[LDA] ordered In0.5Ga0.5BAs2 (space group P1, #1), neutral gallium-on-arsenic antisite (GaAs) (next to 3 B), 32-atom simulation cell, with respect to the elemental phases (remark: doubtful: it includes the strain energy of another functional's geometry): energy of formation = 1.20 eV
[r2SCAN] Al2ScLa (space group Fm-3m, #225), neutral scandium-on-aluminum antisite (ScAl), 32-atom simulation cell, with respect to the elemental phases: energy of formation = 0.71 eV
[LDA] ordered ZnS0.625Se0.375 (space group R3m, #160), neutral selenium-site vacancy (VSe) (site 3 of 3), 48-atom simulation cell, with respect to the elemental phases (remark: doubtful: it includes the strain energy of another functional's geometry): energy of formation = 3.83 eV
[r2SCAN] CdBaOPo (space group P63mc, #186), neutral oxygen-site vacancy (VO), 32-atom simulation cell, with respect to the elemental phases: energy of formation = 3.64 eV
[LDA] InBi3Te4 (space group I4/mmm), neutral In vacancy, 40-atom cell, from the pure elements (remark: doubtful: it includes the strain energy of another functional's geometry): energy of formation = 0.48 eV
[HSE06] Al6Pd4Ca (space group P-6m2, #187), neutral palladium self-interstitial (Pd_i), 33-atom simulation cell, with respect to the elemental phases (remark: doubtful: it includes the strain energy of another functional's geometry): energy of formation = 0.10 eV
[vdW-DF] Ga4V2Mg (space group I4/mmm, #139), neutral gallium-site vacancy (v_Ga), 28-atom simulation cell, with respect to the elemental phases (remark: doubtful: it includes the strain energy of another functional's geometry): energy of formation = 0.36 eV
[PBEsol] Si4CGe3 (space group P-4m2, #115), neutral carbon-site vacancy (VC), 64-atom simulation cell, with respect to the elemental phases: energy of formation = -0.11 eV
[PBEsol+D3(BJ)] SnGeS2Se2 (space group P3m1), neutral Se-on-Ge antisite, 24-atom cell, from the pure elements (remark: doubtful: it includes the strain energy of another functional's geometry): energy of formation = 0.89 eV
[LDA] SnGe6STe6 (space group Cm, #8), neutral tellurium-site vacancy (VTe) (site 5 of 6), 42-atom simulation cell, with respect to the elemental phases (remark: doubtful: it includes the strain energy of another functional's geometry): energy of formation = 2.05 eV
[AM05] AgRuF6 (space group R-3, #148), neutral ruthenium-site vacancy (VRu), 32-atom simulation cell, with respect to the elemental phases: energy of formation = 9.41 eV
[SevenNet-l3i5 (machine-learned potential)] In9Mg2Sr (space group P4/mmm, #123), neutral strontium-on-indium antisite (SrIn) (site 3 of 4), 24-atom simulation cell, with respect to the elemental phases: energy of formation = -0.89 eV
[LDA] SnCuScS3 (space group P21/m, #11), neutral copper self-interstitial (Cu_i), 36-atom simulation cell, with respect to the elemental phases (remark: doubtful: it includes the strain energy of another functional's geometry): energy of formation = 0.62 eV
[PET-OMat-S (machine-learned potential)] Ta7NbC4 (space group P3m1), neutral Ta vacancy (site 7 of 7), 48-atom cell, from the pure elements: energy of formation = 4.40 eV
[r2SCAN] SrAu3Ag2 (space group P6/mmm), neutral Sr vacancy, 36-atom cell, from the pure elements (remark: doubtful): energy of formation = 2.50 eV
[MS1] Zn2ScSbO6 (space group R3, #146), neutral oxygen self-interstitial (O_i), 40-atom simulation cell, with respect to the elemental phases (remark: doubtful: it includes the strain energy of another functional's geometry): energy of formation = 1.90 eV
[r2SCAN+rVV10] Zr6Pb2O (space group P4/mnc), neutral Zr vacancy (site 1 of 2), 36-atom cell, from the pure elements: energy of formation = 1.54 eV
[LDA] TaZr2Hf2S10 (space group P-3m1, #164), neutral oxygen at an interstitial site (O_i), 45-atom simulation cell, with respect to the elemental phases (remark: doubtful: it includes the strain energy of another functional's geometry): energy of formation = -1.53 eV
[r2SCAN] Cs2Se2O5 (space group P1, #1), neutral oxygen-site vacancy (VO) (site 4 of 5), 27-atom simulation cell, with respect to the elemental phases (remark: doubtful: it includes the strain energy of another functional's geometry): energy of formation = 2.34 eV
[r2SCAN] GaAu4Ba2Ge3 (space group P-4m2, #115), neutral hydrogen at an interstitial site (H_i), 30-atom simulation cell, with respect to the elemental phases: energy of formation = 0.18 eV
[r2SCAN+D3(BJ)-ATM] TiCs2P2 (space group Ibam, #72), neutral cesium-site vacancy (VCs), 30-atom simulation cell, with respect to the elemental phases: energy of formation = 2.10 eV
[HSE06] WTi3O8 (space group C2/m), neutral Ti vacancy (site 2 of 2), 36-atom cell, from the pure elements (remark: doubtful: it includes the strain energy of another functional's geometry): energy of formation = 3.78 eV
[HSE06] Sn3Te4 (space group R-3m), neutral Ne interstitial, 28-atom cell, Sn-rich (remark: doubtful: it includes the strain energy of another functional's geometry): energy of formation = 0.68 eV
[optB88-vdW] ordered Si1.5Ge0.5C (space group C222, #21), neutral silicon-site vacancy (VSi) (next to 3 C and 1 Ge), 24-atom simulation cell, with respect to the elemental phases (remark: doubtful: it includes the strain energy of another functional's geometry): energy of formation = 0.56 eV